Calculated properties

- 2H-AlN, C_N-O_N, defect charge 0, Cs point symmetry: HSE06 at r²SCAN's lattice interatomic distance d_C–Al from the defect C, averaged over 4 adjacent Al atoms 1.893 Å, interatomic distance d_O–Al from the defect O, averaged over 3 adjacent Al atoms 1.941 Å